amorphous SiO2 with 4.1 OH per nm², etch step (*O)2SiF2 + HF(g) → (*O)SiF3 + *OH (HF breaking the Si-O back bond; once the site has reacted with 1 HF), at a site where one Si atom starts bonded to F at 1.57, F at 1.58, O at 1.59, O at 1.61 Å, 1.45 nm² cell | ωB97M-V//r²SCAN+rVV10 (remark: r2SCAN+rVV10 missed its lab check on barriers; one patch of a glass that a learned potential made; one site of one small amorphous model; the surface is metastable, as it has a lower form) | E_a from the adsorbed state: 1.43 eV | energy of the transition state relative to the isolated reactants: 0.82 eV | E_b,rev: 1.44 eV
Si(100)-(2×1), with one Cl on each dimer atom, etch step (*O)2(*SiCl)SiCl + HCl(g) → (*O)(*SiCl)SiCl2 + *OH (HCl breaking the Si-O back bond; O inserted in two of its back bonds), 1.18 nm² cell | HSE06-D3(BJ)//r²SCAN+rVV10 with a CCSD(T) cluster correction (remark: r2SCAN+rVV10 missed its lab check on barriers) | E_a (from the adsorbed state): 1.79 eV | E(TS) − E(separated reactants): 1.63 eV | E_a (reverse): 1.17 eV | overall activation energy (maximum energy increase from any state to any subsequent state): 1.79 eV
OH/NH-covered β-Si3N4(0001), with 6.0 OH nm⁻² and 6.0 NH nm⁻², reaction O-H* + Mo(MeCp)(CO)2(NO) → O-Mo(CO)2(NO)* + MeCpH (Mo(MeCp)(CO)2(NO) = dicarbonyl(methylcyclopentadienyl)(nitrosyl)molybdenum), 1.50 nm² periodic slab model | r²SCAN+rVV10 (remark: this method missed its lab check on barriers; a higher saddle may lie on the way; an unconfirmed saddle; the slab has a lower form) | activation barrier relative to the adsorbed state: 1.58 eV | apparent barrier (transition state vs. separated reactants): 0.76 eV